{"formula": "bare Co(0001) slab", "case": "surface Co atom (bonded to 9 Co, and to C of the adsorbate; 0.1 Å above the adsorbate-free surface's top heavy atom; one of 6 alike) beside reacted AlMe3 (split into CH3Al (on Co) and 2 × CH3 (on Co)), 1.19 nm⁻² coverage", "xc": "r²SCAN ΔSCF on r²SCAN+rVV10 geometries", "remark": "its lab check passed, but had no case like this; other products may be lower; about the mean of a spin-split line", "Co 2p3/2 chemical shift referenced to the substrate's own Co 2p3/2 line [eV]": -0.05, "initial-state Co 2p3/2 chemical shift referenced to the substrate signal [eV]": -0.08, "final-state term of ΔE_B(Co 2p3/2) relative to the substrate peak [eV]": 0.03}
{"formula": "pristine CoSi2(111) terminated by a complete Si–Co–Si triple layer", "case": "surface Co atom (bonded to 7 Si, and to S of the adsorbate; 0.3 Å below the adsorbate-free surface's top heavy atom) beside intact adsorbed MeSH, 0.91 nm⁻² coverage", "xc": "r²SCAN ΔSCF on r²SCAN+rVV10 geometries", "remark": "its lab check passed, but had no case like this", "Co 2p3/2 chemical shift referenced to the substrate's own Co 2p3/2 line [eV]": -0.14, "initial-state Co 2p3/2 chemical shift referenced to the substrate signal [eV]": 0.06, "final-state term of ΔE_B(Co 2p3/2) relative to the substrate peak [eV]": -0.20}